Calculated properties

Q: What does optB88-vdW//rev-vdW-DF2 give for PtI3 [C2/c] (remark: not checked against measurements)?
A: The harmonic free energy of formation at 200 °C (from solid Pt and I2 gas at 1 bar) is -0.186 eV/atom, the harmonic free energy of formation at 300 °C (from solid Pt and I2 gas at 1 bar) is -0.126 eV/atom and the harmonic free energy of formation at 400 °C (from solid Pt and I2 gas at 1 bar) is -0.068 eV/atom.

Q: What does r2SCAN+rVV10//rev-vdW-DF2 give for ZnCl* + * → Zn* + Cl* on Mo(110), with * a surface site (remark: this method puts whole depositions too far uphill)?
A: The reaction energy (each species adsorbed separately) is -0.64 eV.